Within r²SCAN, Mn₄Ni₃CaO₁₂ [Im3̄, no. 204] is found to have a calculated least direct gap of 0.67 eV.
Cr3ReO8 [Cmmm] was studied in r²SCAN, where its volume equals 10 Å³ per atom.